BaMo(PO₄)₂ (P1̄, no. 2)
functional: r2SCAN+U
formation energy per atom: -2.7 eV atom⁻¹

FeMo₇S₁₆ (P6̄m2, no. 187)
functional: vdW-DF3-opt2
formation energy per atom: -0.9 eV atom⁻¹